amorphous InGaZnO4 (cooled at 3 K/ps), O atom (bonded to 2 Ga and 1 Zn; 3.14 Å from the defect) at interstitial H (charge -1; as H on metal; nearest metals In at 1.9 Å, In at 2.0 Å, Ga at 2.7 Å, Ga at 2.8 Å and Zn at 3.0 Å) | r²SCAN (remark: not checked against measurements; a learned potential made the glass; usually not the lowest form at this charge; without the cell's charged background, about 0.2 eV higher per unit of positive charge; with the core hole its sign may differ) | O 1s BE shift (initial state only) vs. mean O BE of the defect-free film 0.27 eV | ΔE_B(O 1s, initial state) with respect to the same site in the defect-free cell 0.00 eV